Simulation summary

WMn2Pt [P4/mmm] by SOGGA11 => N(E) within ~0.4 eV of E_F 0.976 states/eV per atom, spin polarization near E_F -15.98 %, maximum spin magnetic moment on a single atom 0.886 Bohr magnetons
antiperovskite Sc3AlC [Pm-3m] by M06-SX (remark: doubtful: the average over energy may be far from the value at the Fermi level itself, and can even change the other way) => N(E) within ~0.4 eV of E_F 0.105 states/eV per atom
RuPt [P4/mmm], +6.75% shear strain between [100] and [001] by PBEsol => frequency of the lowest Γ-point optical mode (negative values denote imaginary frequencies) 130.3 cm^-1
Ag2In [C2/m], on the lattice of Mg2In by HSE06 (remark: doubtful) => average v_F 12.31 10⁵ m/s
AgBSe2 [Cc], at 4 GPa by LDA => atomic volume 18.2 A^3/atom
Sr6SiGeO2 [Imm2], at 1 GPa by PET-OMAD-S (machine-learned potential) (remark: without LO-TO splitting) => ω_max(Γ) 365 cm^-1
ZrNi5 [Cmmm], +1.6% uniaxial strain along [010] by HSE06 (remark: without LO-TO splitting) => ω_max(Γ) 252 cm^-1
LiSrP [P-6m2] by GAM => atomic volume 23.0 A^3/atom
ZnSc2ZrN4 [I-4] by PBEsol => bulk elastic modulus 147 GPa
CaCdPH [R-3m] by SevenNet-l3i5 (machine-learned potential) => bulk elastic modulus 50 GPa
V4InC2Sb [P-6m2] by PBEsol+DMFT => largest long-lived d-shell local moment in the paramagnetic state 0.249 Bohr magnetons, largest instantaneous d-shell magnetic moment 1.821 Bohr magnetons, quasiparticle mass renormalisation 1.267
ordered LiMg0.5Zn0.5N [R3m] by LMBJ => CBM effective mass 0.29 m0
Ru4NiPdAl4 [Amm2], -1% uniaxial strain along [001] by MS-PBEl => N(E) within ~0.2 eV of E_F 1.001 states/eV per atom
BeZnGe2As4 [I-4] by r2SCAN+D3(BJ) (remark: doubtful: it includes the strain energy of another functional's geometry) => E_form -0.22 eV atom⁻¹
AgAlSnS4 [I-4] by B1WC => calculated lowest direct band-gap energy E_dir 2.796 eV
KRbLaYS4 [P2/m] by PBEsol => static dielectric constant 13.0
ordered Sn0.125Ge0.125Si0.75 [Pm] by PBEsol => atomic volume 21.9 A^3/atom
FeIr2Cd3 [P4/mmm], on the lattice of FeIr2Al3 by LDA => net spin moment 0.38 μ_B/atom
Ba2SrIn2AsP3 [Cm] by SevenNet-0 (machine-learned potential) => E_form -0.83 eV atom⁻¹
Ta3Ni [Pm-3n], on the lattice of Ta3Pd by PBEsol => frequency of the lowest Γ-point optical mode (negative values denote imaginary frequencies) 82.18 cm^-1
SrMgIrGa [R3m] by PBEsol => N(E) within ~0.2 eV of E_F 0.596 states/eV per atom, G_H 27.07 GPa, Young's modulus (Voigt–Reuss–Hill average) 69.34 GPa, elastic stiffness constant C11 145.0 GPa, elastic stiffness constant C12 66.01 GPa, elastic stiffness constant C13 26.78 GPa
Ti2W3 [R-3m], +1% biaxial strain in the (0001) plane by HSE06 => N(E) within ~0.2 eV of E_F 0.836 states/eV per atom, E(ε) − E(0) 2.586 meV atom⁻¹, average in-plane stress (tensile positive) 3.176 GPa
3R-NbS2 by GFN1-xTB (tight binding) (remark: doubtful: it relaxed to a cell whose proportions differ from the given one's by over 8%) => atomic volume 15.9 A^3/atom
HfVSi2O7 [C2] by PBEsol+DMFT => largest long-lived d-shell local moment in the paramagnetic state 2.942 Bohr magnetons, largest instantaneous d-shell magnetic moment 3.004 Bohr magnetons
ordered BaIn0.5Al1.5 [Cm] by BEEF-vdW => N(E) within ~0.2 eV of E_F 0.151 states/eV per atom
Sc2HfGaC [P4/mmm] by PET-OMAD-S (machine-learned potential) => G_H 85.24 GPa, Young's modulus (Voigt–Reuss–Hill average) 204.0 GPa, elastic stiffness constant C11 244.2 GPa, elastic stiffness constant C12 32.83 GPa, elastic stiffness constant C13 40.04 GPa, elastic stiffness constant C33 301.1 GPa
Ti3Mn [Immm], at 1.5 GPa by r2SCAN+rVV10 => N(E) within ~0.2 eV of E_F 0.715 states/eV per atom, average v_F 3.101 10⁵ m/s
Pd2P [Fm-3m], on the lattice of Cu2P by HSE06 (remark: without LO-TO splitting) => ω_max(Γ) 335 cm^-1
Ba3SrNb2O9 [P-3m1], +2.4% biaxial strain in the (0001) plane, other dimensions held by r2SCAN => E(ε) − E(0) 14.27 meV atom⁻¹, average in-plane stress (tensile positive) 5.764 GPa
Ca2Rh2Mg [Immm] by HSE06 => atomic volume 21.3 A^3/atom
Mn2N [Pnnm] by r2SCAN => atomic volume 10.0 A^3/atom
BaPdO3 [P6322] by r2SCAN (remark: without LO-TO splitting) => ω_max(Γ) 612 cm^-1